| Formula | Space group | System | Theory | Result |
|---|---|---|---|---|
| BeZnSnPbP4 | I-4 | - | HISS | volume 21.4 Å³/atom |
| AlB2N3 | Imm2, No. 44 | biaxially strained by +1% in the (010) plane | DFT-PBEsol | energy relative to the unstrained cell 2.923 meV/atom; mean in-plane stress, positive in tension 6.521 GPa |
| Ba2Mn2FeCoP4 | C222 | at 6 GPa | DFT-PBEsol | density of states within about 0.2 eV of the Fermi level 0.646 states/eV per atom |
| VNO2F6 | Cmmm, No. 65 | pressure: 4 GPa | r²SCAN+D3(BJ)-ATM | volume 10.9 Å³/atom |